Calculated properties

Bi2Tl3Cs3 [Cmcm, no. 63]
functional: PBE
calculated density: 5.70 g/cm3
energy above the convex hull of competing phases: -42 meV per atom
atomization energy per atom: 1.94 eV/atom

Hf8B3Te6 [R-3m, no. 166]
functional: r2SCAN+rVV10
calculated density: 10.30 g/cm3
atomization energy per atom: 5.95 eV/atom
Fermi-level density of states: 0.383 per eV per atom

tetragonal CsAuI3 perovskite [I4/mmm]
functional: r2SCAN+rVV10
calculated density: 5.83 g/cm3
energy above the convex hull of competing phases: -46 meV per atom
atomization energy per atom: 2.61 eV/atom

NiScSi [P-62m, no. 189]
functional: r2SCAN
calculated density: 4.99 g/cm3
atomization energy per atom: 5.29 eV/atom
Fermi-level density of states: 0.472 per eV per atom

Fe2LiF6 [I212121, no. 24]
functional: r2SCAN+U
calculated density: 2.81 g/cm3
energy above the convex hull of competing phases: 118 meV per atom

TiTeI [C2/m, no. 12]
functional: r2SCAN+rVV10
calculated density: 5.54 g/cm3
energy above the convex hull of competing phases: 3 meV per atom
atomization energy per atom: 3.86 eV/atom
Fermi-level density of states: 0.24 per eV per atom

TlICl4 [C2/c, no. 15]
functional: r2SCAN
calculated density: 3.82 g/cm3
energy above the convex hull of competing phases: 19 meV per atom
atomization energy per atom: 2.06 eV/atom

Be4SrBaAs4 [Cmmm, no. 65]
functional: r2SCAN
calculated density: 4.85 g/cm3
energy above the convex hull of competing phases: 4 meV per atom
atomization energy per atom: 3.81 eV/atom

Rb6Te2O9 [C2/c]
functional: r2SCAN
calculated density: 4.28 g/cm3
energy above the convex hull of competing phases: -17 meV per atom
atomization energy per atom: 3.59 eV/atom

CrMoP2O8 [C2/m, no. 12]
functional: r2SCAN
calculated density: 4.26 g/cm3
energy above the convex hull of competing phases: 10 meV per atom
atomization energy per atom: 5.50 eV/atom

La2Sr2O5 [Cmcm, no. 63]
functional: r2SCAN
calculated density: 5.70 g/cm3
energy above the convex hull of competing phases: 51 meV per atom
atomization energy per atom: 6.17 eV/atom

Fe2RbF6 [Imma, no. 74]
functional: PBE
calculated density: 3.52 g/cm3
energy above the convex hull of competing phases: -38 meV per atom
atomization energy per atom: 4.27 eV/atom
Fermi-level density of states: 0.90 per eV per atom

TaSCl3 [P-421m, no. 113]
functional: r2SCAN+rVV10
calculated density: 4.15 g/cm3
energy above the convex hull of competing phases: 69 meV per atom
atomization energy per atom: 4.49 eV/atom

FeAlO3 [R3c]
functional: r2SCAN+U
calculated density: 4.68 g/cm3
energy above the convex hull of competing phases: 27 meV per atom

CdLaRbTe3 [Cmcm, no. 63]
functional: r2SCAN+rVV10
calculated density: 5.32 g/cm3
energy above the convex hull of competing phases: -5 meV per atom
atomization energy per atom: 3.66 eV/atom

Be5GeO4N2 [P-4m2, no. 115]
functional: r2SCAN
calculated density: 3.79 g/cm3
energy above the convex hull of competing phases: 58 meV per atom
atomization energy per atom: 5.83 eV/atom

Pd3Pt3Sn2Si [P-62m], no spin
functional: r2SCAN
calculated density: 13.23 g/cm3
atomization energy per atom: 5.10 eV/atom
Fermi-level density of states: 0.182 per eV per atom

AgCs [Pm-3m, no. 221]
functional: r2SCAN+rVV10
calculated density: 4.89 g/cm3
energy above the convex hull of competing phases: 139 meV per atom
atomization energy per atom: 1.83 eV/atom
Fermi-level density of states: 0.03 per eV per atom

Mg2NBr [Pna21, no. 33]
functional: PBE
calculated density: 2.99 g/cm3
energy above the convex hull of competing phases: 84 meV per atom
atomization energy per atom: 3.35 eV/atom

MnB2O4 [I-4, no. 82]
functional: r2SCAN+U
calculated density: 3.82 g/cm3
energy above the convex hull of competing phases: 43 meV per atom

NbI2Br2 [C2/m]
functional: r2SCAN+rVV10
calculated density: 5.17 g/cm3
energy above the convex hull of competing phases: 37 meV per atom
atomization energy per atom: 3.31 eV/atom

LuCsBr3 [P63/mmc, no. 194]
functional: r2SCAN
calculated density: 5.24 g/cm3
energy above the convex hull of competing phases: 133 meV per atom
atomization energy per atom: 3.66 eV/atom
Fermi-level density of states: 0.33 per eV per atom

zirconium nitride fluoride [R-3m, no. 166]
functional: r2SCAN
calculated density: 5.84 g/cm3
energy above the convex hull of competing phases: 40 meV per atom
atomization energy per atom: 6.58 eV/atom

chalcopyrite copper gallium diselenide
functional: r2SCAN+rVV10
calculated density: 5.62 g/cm3
energy above the convex hull of competing phases: -39 meV per atom
atomization energy per atom: 3.70 eV/atom
observed: density = 5.56 g/cm³ (chalcopyrite), cohesive energy = 3.456 eV per atom (mass spectrometry)

KRb3Se2 [R-3m, no. 166]
functional: r2SCAN
calculated density: 2.59 g/cm3
energy above the convex hull of competing phases: 129 meV per atom
atomization energy per atom: 2.50 eV/atom

AlMgY [R-3m, no. 166]
functional: r2SCAN
calculated density: 3.41 g/cm3
atomization energy per atom: 3.47 eV/atom
Fermi-level density of states: 0.658 per eV per atom

CrNbB4 [Cmmm, no. 65]
functional: r2SCAN
calculated density: 6.07 g/cm3
energy above the convex hull of competing phases: 114 meV per atom
atomization energy per atom: 6.24 eV/atom
Fermi-level density of states: 0.32 per eV per atom

Co4ScLuB4 [P4/mmm, no. 123]
functional: r2SCAN
calculated density: 7.83 g/cm3
energy above the convex hull of competing phases: -1 meV per atom
atomization energy per atom: 5.75 eV/atom
Fermi-level density of states: 0.34 per eV per atom

Au4Pd3Tb [R-3m, no. 166]
functional: r2SCAN
calculated density: 15.13 g/cm3
energy above the convex hull of competing phases: 78 meV per atom
Fermi-level density of states: 0.27 per eV per atom

SnIrNb [F-43m, no. 216]
functional: r2SCAN
calculated density: 11.24 g/cm3
energy above the convex hull of competing phases: -242 meV per atom
atomization energy per atom: 6.26 eV/atom

BaZnSiO4 [Cc]
functional: PBE
calculated density: 4.54 g/cm3
energy above the convex hull of competing phases: 11 meV per atom
atomization energy per atom: 5.41 eV/atom

LiPH3Cl [P21/m, no. 11]
functional: r2SCAN+rVV10
calculated density: 1.49 g/cm3
atomization energy per atom: 2.95 eV/atom